{"formula": "CaZn3Ge", "sg": "I4mm", "xc": "hybrid DFT (HSE06)", "remark": "doubtful: it includes the strain energy of another functional's geometry", "ΔHf [eV per atom]": -0.32}
{"formula": "trigonal InGa5P5As", "sg": "P3m1", "xc": "DFT (PBEsol)", "hole eff. mass (directional harmonic avg.) [mₑ]": 0.219, "Voigt–Reuss–Hill shear modulus [GPa]": 46.29, "Young's modulus (Voigt–Reuss–Hill average) [GPa]": 115.9, "C11 [GPa]": 146.5, "C12 [GPa]": 46.38}
{"formula": "ilmenite-type MgGeO3", "sg": "R-3", "case": "(10-10)-plane biaxial strain: +3%, cell clamped out of plane", "xc": "DFT (PBEsol)", "strain energy [meV/atom]": 20.45, "average in-plane stress (tensile positive) [GPa]": 10.38}
{"formula": "orthorhombic Cu2SiS3", "sg": "Cmc21", "case": "-1% axial strain in the [100] direction", "xc": "DFT (r2SCAN)", "static dielectric constant": 9.6}
{"formula": "trigonal In5AlP4As2", "sg": "P3m1", "xc": "evGW0@r2SCAN", "calculated energy band gap [eV]": 1.26}
{"formula": "trigonal GaAl3N3As", "sg": "P3m1", "case": "-0.8% equibiaxial strain in (0001)", "xc": "DFT (PBEsol)", "electronic DOS in a window of about ±0.2 eV centered on the Fermi energy [states/eV per atom]": 0.163, "strain energy [meV/atom]": 1.581, "average in-plane stress (tensile positive) [GPa]": -2.146}
{"formula": "α-Bi", "xc": "r2SCAN+D4", "electronic DOS in a window of about ±0.2 eV centered on the Fermi energy [states/eV per atom]": 0.075}
{"formula": "cubic NaCuS", "sg": "F-43m", "xc": "DFT (PBEsol)", "cell volume per atom [Å3/atom]": 17.1}
{"formula": "rhombohedral MgZn3Se4", "sg": "R3m", "xc": "SCAN", "remark": "doubtful: it includes the strain energy of another functional's geometry", "ΔHf [eV per atom]": -0.93}
{"formula": "orthorhombic SnMg3SeTe3", "sg": "Pmm2", "xc": "hybrid DFT (HSE06)", "calculated Eg (direct) [eV]": 1.857}
{"formula": "Mg2Zn4S3Te3", "sg": "P3m1", "xc": "LAK", "remark": "doubtful: it includes the strain energy of another functional's geometry", "ΔHf [eV per atom]": -0.92}
{"formula": "tetragonal Pd7Tl", "sg": "I4/mmm", "xc": "r2SCAN+SOC", "ΔHf [eV per atom]": -0.12}